First-principles data

- Sn$_{8}$Te$_{3}$SSe$_{4}$, two-dimensional crystal: HSE06@PBE electron affinity 3.18 eV
- beta-brass (CuZn) (Pm-3m): MS2 (remark: doubtful: it includes the strain energy of another functional's geometry) energy of formation -0.11 eV/atom; vs experiment: formation enthalpy -24.1 kJ/mol (ordered)
- NbHfSe$_{2}$Te$_{2}$ (P2/m, no. 10), two-dimensional crystal, layer count 2: rev-vdW-DF2 work function 4.94 eV
- lithium sodium copper selenide LiNa$_{2}$CuSe$_{2}$ (P$\bar{6}$m2, no. 187), Br replacing Se (next to 3 Cu), sublattice concentration 1/18: DFT-PBEsol calculated gap between filled and empty levels 0.000 eV
- Ag (Fm-3m), Li substituting for Ag, 12.5% Li: DFT-PBE lattice constant a 4.125 Å, mean distance from the doped site to its 12 nearest neighbours 2.917 Å, change in volume per atom -1.752 %
- VMoWNbO$_{8}$ (Pmmm, no. 47): MS2 (remark: doubtful: it includes the strain energy of another functional's geometry) energy of formation -2.17 eV/atom
- Ag2CuIn (P3m1), (11-20) surface, 8.9 Å film: DFT-PBEsol surface energy 0.69 J/m2
- Ge$_{4}$Si$_{3}$ (Cm, no. 8), Ga replacing Ge (site 4 of 8), sublattice concentration 1/24: DFT-PBE lattice constant a 6.910 Å, lattice constant b 3.989 Å, lattice constant c 22.83 Å, mean distance from the doped site to its 4 nearest neighbours 2.446 Å, change in volume per atom 0.129 %